DFT results

formula & system & theory & remark & E(layer 2) − E(layer 9) [eV] \\
\hline
clean Si(001)-2×1, strained by −1.5% in its plane & neutral N atom on Si's site, 2.29 nm² cell & HSE06-D3(BJ)//r²SCAN+rVV10 & r2SCAN+rVV10 missed its lab check; includes a rearrangement of the surface; its electronic state is in doubt; the dopant has lost some of that site's bonds & -0.87 \\
Br-passivated Si(001)-(2×1) & neutral S atom on Si's site, 2.36 nm² cell & RPBE//r²SCAN+rVV10 & r2SCAN+rVV10 missed its lab check; the dopant has lost some of that site's bonds & -0.19 \\